Calculated properties

Q: What does PBEsol+DMFT give for ErMnCo4 in F-43m, cubic?
A: The largest persistent d-electron local moment in the paramagnet is 3.756 Bohr magnetons and the instantaneous d-shell moment (maximum over sites) is 3.871 Bohr magnetons.

Q: What does PBEsol+DMFT give for CrIr3 in Pm-3m?
A: The largest persistent d-electron local moment in the paramagnet is 1.108 Bohr magnetons, the instantaneous d-shell moment (maximum over sites) is 2.311 Bohr magnetons and the mass enhancement m*/m is 1.803.

Task: estimate the PBEsol+DMFT result for RbNiAsF6 in P3, trigonal.
Answer: largest persistent d-electron local moment in the paramagnet 1.933 Bohr magnetons and instantaneous d-shell moment (maximum over sites) 1.950 Bohr magnetons

Task: estimate the PBEsol+DMFT result for Fe2AlB2 in Cmmm.
Answer: largest persistent d-electron local moment in the paramagnet 0.727 Bohr magnetons, instantaneous d-shell moment (maximum over sites) 1.795 Bohr magnetons and mass enhancement m*/m 2.224

Task: estimate the PBEsol+DMFT result for NbSi in Cmcm, orthorhombic.
Answer: largest persistent d-electron local moment in the paramagnet 0.041 Bohr magnetons, instantaneous d-shell moment (maximum over sites) 1.724 Bohr magnetons and mass enhancement m*/m 1.094

Task: estimate the PBEsol+DMFT result for SrCaRh4Sn4 in Cmmm, orthorhombic (-1.5% uniaxial strain parallel to [001]).
Answer: largest persistent d-electron local moment in the paramagnet 0.033 Bohr magnetons, instantaneous d-shell moment (maximum over sites) 1.137 Bohr magnetons and mass enhancement m*/m 1.066

Q: What does PBEsol+DMFT give for thallium cobalt trichloride in P6_3/mmc, hexagonal (-2.4% (10-10) biaxial strain, out-of-plane dimension fixed)?
A: The largest persistent d-electron local moment in the paramagnet is 2.827 Bohr magnetons and the instantaneous d-shell moment (maximum over sites) is 2.860 Bohr magnetons.

Task: estimate the PBEsol+DMFT result for titanium(IV) selenide in Pnma, orthorhombic.
Answer: largest persistent d-electron local moment in the paramagnet 0.074 Bohr magnetons, instantaneous d-shell moment (maximum over sites) 1.533 Bohr magnetons and mass enhancement m*/m 1.100

Task: estimate the PBEsol+DMFT result for MnFe2Ga in Fm-3m (remark: not the ground state).
Answer: largest persistent d-electron local moment in the paramagnet 2.478 Bohr magnetons and instantaneous d-shell moment (maximum over sites) 2.891 Bohr magnetons

Task: estimate the PBEsol+DMFT result for NbW3CN3 in P3m1, trigonal.
Answer: largest persistent d-electron local moment in the paramagnet 0.063 Bohr magnetons, instantaneous d-shell moment (maximum over sites) 1.620 Bohr magnetons and mass enhancement m*/m 1.009

Q: What does PBEsol+DMFT give for Sr2PdO3 in Immm, orthorhombic?
A: The largest persistent d-electron local moment in the paramagnet is 0.024 Bohr magnetons and the instantaneous d-shell moment (maximum over sites) is 0.819 Bohr magnetons.

Q: What does PBEsol+DMFT give for MgRuZn in Imma, orthorhombic?
A: The largest persistent d-electron local moment in the paramagnet is 0.109 Bohr magnetons, the instantaneous d-shell moment (maximum over sites) is 1.393 Bohr magnetons and the mass enhancement m*/m is 1.161.

Q: What does PBEsol+DMFT give for FeAs2O in Pmc2_1, orthorhombic (uniaxial [100] strain of -3.6%, laterally clamped)?
A: The largest persistent d-electron local moment in the paramagnet is 3.744 Bohr magnetons and the instantaneous d-shell moment (maximum over sites) is 3.789 Bohr magnetons.

Task: estimate the PBEsol+DMFT result for RbVCl3 in P6_3/mmc, hexagonal (remark: not the ground state).
Answer: largest persistent d-electron local moment in the paramagnet 2.948 Bohr magnetons and instantaneous d-shell moment (maximum over sites) 3.025 Bohr magnetons

Task: estimate the PBEsol+DMFT result for Hf2PdN in R3m.
Answer: largest persistent d-electron local moment in the paramagnet 0.027 Bohr magnetons, instantaneous d-shell moment (maximum over sites) 0.794 Bohr magnetons and mass enhancement m*/m 1.005

Task: estimate the PBEsol+DMFT result for Hf2ZrTiN2 in Amm2, orthorhombic.
Answer: largest persistent d-electron local moment in the paramagnet 0.083 Bohr magnetons, instantaneous d-shell moment (maximum over sites) 1.493 Bohr magnetons and mass enhancement m*/m 1.052

Task: estimate the PBEsol+DMFT result for B2 nickel monoaluminide in Pm-3m, cubic.
Answer: largest persistent d-electron local moment in the paramagnet 0.037 Bohr magnetons, instantaneous d-shell moment (maximum over sites) 0.929 Bohr magnetons and mass enhancement m*/m 1.153

Task: estimate the PBEsol+DMFT result for CaMnC2O6 in R-3.
Answer: largest persistent d-electron local moment in the paramagnet 4.864 Bohr magnetons and instantaneous d-shell moment (maximum over sites) 4.878 Bohr magnetons

Task: estimate the PBEsol+DMFT result for VTaSi in P4/nmm, tetragonal.
Answer: largest persistent d-electron local moment in the paramagnet 0.509 Bohr magnetons, instantaneous d-shell moment (maximum over sites) 1.991 Bohr magnetons and mass enhancement m*/m 1.391

Task: estimate the PBEsol+DMFT result for A15 Nb3Si.
Answer: largest persistent d-electron local moment in the paramagnet 0.155 Bohr magnetons, instantaneous d-shell moment (maximum over sites) 1.727 Bohr magnetons and mass enhancement m*/m 1.111

Task: estimate the PBEsol+DMFT result for HfZr2TiN4 in Pmm2, orthorhombic.
Answer: largest persistent d-electron local moment in the paramagnet 0.066 Bohr magnetons, instantaneous d-shell moment (maximum over sites) 1.402 Bohr magnetons and mass enhancement m*/m 1.061

Task: estimate the PBEsol+DMFT result for hcp cobalt metal (uniaxial [1-100] strain of +2%, laterally clamped).
Answer: largest persistent d-electron local moment in the paramagnet 0.683 Bohr magnetons, instantaneous d-shell moment (maximum over sites) 1.597 Bohr magnetons and mass enhancement m*/m 2.073

Task: estimate the PBEsol+DMFT result for titanium monoarsenide in P-6m2, hexagonal (-3% (0001) biaxial strain, out-of-plane dimension fixed).
Answer: largest persistent d-electron local moment in the paramagnet 0.302 Bohr magnetons, instantaneous d-shell moment (maximum over sites) 1.629 Bohr magnetons and mass enhancement m*/m 1.246

Q: What does PBEsol+DMFT give for VPt2Al in Fm-3m, cubic (with the lattice vectors of VNi2Al)?
A: The largest persistent d-electron local moment in the paramagnet is 1.250 Bohr magnetons, the instantaneous d-shell moment (maximum over sites) is 2.188 Bohr magnetons and the mass enhancement m*/m is 1.931.

Task: estimate the PBEsol+DMFT result for VWN in P31m, trigonal.
Answer: largest persistent d-electron local moment in the paramagnet 0.252 Bohr magnetons, instantaneous d-shell moment (maximum over sites) 1.821 Bohr magnetons and mass enhancement m*/m 1.238

Q: What does PBEsol+DMFT give for TiRhCo2 in P4/mmm?
A: The largest persistent d-electron local moment in the paramagnet is 0.404 Bohr magnetons, the instantaneous d-shell moment (maximum over sites) is 1.595 Bohr magnetons and the mass enhancement m*/m is 1.593.

Task: estimate the PBEsol+DMFT result for HfTiAsP in P-6m2, hexagonal.
Answer: largest persistent d-electron local moment in the paramagnet 0.086 Bohr magnetons, instantaneous d-shell moment (maximum over sites) 1.611 Bohr magnetons and mass enhancement m*/m 1.111

Task: estimate the PBEsol+DMFT result for TiTeH2 in Cm.
Answer: largest persistent d-electron local moment in the paramagnet 0.093 Bohr magnetons, instantaneous d-shell moment (maximum over sites) 1.597 Bohr magnetons and mass enhancement m*/m 1.141

Q: What does PBEsol+DMFT give for C54 titanium disilicide in Fddd, orthorhombic?
A: The largest persistent d-electron local moment in the paramagnet is 0.078 Bohr magnetons, the instantaneous d-shell moment (maximum over sites) is 1.638 Bohr magnetons and the mass enhancement m*/m is 1.096.

Task: estimate the PBEsol+DMFT result for HfRuNiSi2 in I-4m2, tetragonal.
Answer: largest persistent d-electron local moment in the paramagnet 0.069 Bohr magnetons, instantaneous d-shell moment (maximum over sites) 1.401 Bohr magnetons and mass enhancement m*/m 1.096

Task: estimate the PBEsol+DMFT result for tetrataenite (NiFe) (-3% uniaxial strain parallel to [100]).
Answer: largest persistent d-electron local moment in the paramagnet 2.143 Bohr magnetons and instantaneous d-shell moment (maximum over sites) 2.535 Bohr magnetons

Task: estimate the PBEsol+DMFT result for Ta4TiC2N3 in P3m1, trigonal.
Answer: largest persistent d-electron local moment in the paramagnet 0.146 Bohr magnetons, instantaneous d-shell moment (maximum over sites) 1.392 Bohr magnetons and mass enhancement m*/m 1.081